With BEEF-vdW, we obtain for the Hf<sub>Ti</sub>[0] defect (site 2 of 2) in HfTi<sub>2</sub>N<sub>3</sub> in P-1, No. 2 (calculated in a cell of 24 atoms) an average DOS within approximately ±0.4 eV of the Fermi level of 0.418 states/eV per atom. With optB86b-vdW, we obtain for the C<sub>i</sub>[0] defect in CaMgCu in P4/nmm, No. 129 (calculated in a cell of 48 atoms) an average DOS within approximately ±0.4 eV of the Fermi level of 0.586 states/eV per atom. With HSE06 hybrid DFT, we obtain for a neutral W-on-Rh antisite in W2IrRh in I4/mmm (32-atom cell) an average DOS within approximately ±0.4 eV of the Fermi level of 0.417 states/eV per atom. Calculations on Co<sub>3</sub>Al<sub>3</sub>Si in R-3m, No. 166 with r2SCAN meta-GGA yield an average DOS within approximately ±0.4 eV of the Fermi level of 0.379 states/eV per atom, a spin polarisation in the vicinity of the Fermi level of 18.80 % and a largest on-site spin moment of 0.485 μB. Calculations on WMo in R3, No. 146 with MS0 yield an average DOS within approximately ±0.4 eV of the Fermi level of 0.501 states/eV per atom. Calculations on tin ditelluride in Pa-3, No. 205 with DFT-LDA (remark: doubtful: the average over energy may be far from the value at the Fermi level itself, and can even change the other way) yield an average DOS within approximately ±0.4 eV of the Fermi level of 0.462 states/eV per atom. Calculations on the Ni<sub>Cu</sub>[0] defect (4-fold site) in Sr<sub>2</sub>Cu<sub>3</sub>NiAs<sub>4</sub> in P-4m2, No. 115 (calculated in a cell of 30 atoms) with r2SCAN+rVV10 yield an average DOS within approximately ±0.4 eV of the Fermi level of 0.443 states/eV per atom. With rev-vdW-DF2, we obtain for TiTa<sub>6</sub>W in Pm-3, No. 200 an average DOS within approximately ±0.4 eV of the Fermi level of 1.038 states/eV per atom.